1. TlAsF4 (space group C2, monoclinic): PET-MAD-S 1.6 (machine-learned potential) average volume per atom 18.7 Å³ per atom
2. cubic CsTaO3: r2SCAN average volume per atom 13.9 Å³ per atom